## Ta10NiIr (P-1)
PBEsol results
remark: doubtful: the cell and its end members may not have kept one structure
energy of mixing from Ta5Ir and Ta5Ni in the C2/m structure: -1.500 meV/atom

## Si5GeSn4 (R3m, rhombohedral), P = 2 GPa
MACE-MPA-0 (machine-learned potential) results
lowest optical phonon at the zone centre (negative if imaginary): 36.60 cm⁻¹